First-principles data

Crystal; Space group; Method; Direction-averaged hole mass mh (harmonic mean) [m_0]
FrKNaSb; P3̄m1; TASK; 1.218